1. TiSTe in P3m1, two-dimensional crystal, 3 monolayers: PBE+D3(BJ) mean distance to the nearest neighbour 2.523 Å, height between the outermost atoms 15.43 Å, mean spacing of the layers 6.131 Å
2. lithium indium oxide (LiInO2) in R-3m, (11-20) slab, 7.9 Å thick layer: DFT (r2SCAN) (remark: doubtful: it includes the strain energy of another functional's geometry) surface energy 1.57 J/m²